DFT results

At the PBE+D3(BJ) level, PbSiCl6 [P312] shows an elastic constant C11 of 23.97 GPa, an elastic constant C12 of 20.24 GPa, an elastic constant C13 of 0.72 GPa, an elastic constant C33 of 15.76 GPa and an elastic constant C44 of 0.31 GPa.
According to SevenNet-l3i5 (machine-learned potential), Sn5Ge4Si [R3m] has a bulk modulus of 48 GPa.
According to DFT (PBE), SrAgSeH [P4/nmm] (remark: without LO-TO splitting) has a highest zone-center phonon frequency of 844 cm-1.
According to PET-OMAD-S (machine-learned potential), TaNbN2 [P-6] (+3% uniaxial strain along [0001]) has an energy relative to the unstrained cell of 15.65 meV/atom and a uniaxial stress, positive in tension of 14.73 GPa.
According to SCAN, ordered In0.5Al0.5As0.5Sb0.5 [Pm, No. 6] (+2.25% uniaxial strain along [100]) has a theoretical band gap of 0.00 eV.
At the DFT (PBE) level, Sr6N2BiAs [Fm-3m, No. 225] (on the lattice of Sr6N2BiSb) (remark: without LO-TO splitting) shows a highest zone-center phonon frequency of 368 cm-1.
At the DFT (PBEsol) level, Si2GeSn [P-4m2] (-1% biaxial strain in the (110) plane) shows a lowest optical phonon at the zone centre (negative if imaginary) of 66.07 cm⁻¹.
According to DFT (PBEsol), SbAlP2 [P-4m2] has a volume of 24.4 Å³/atom.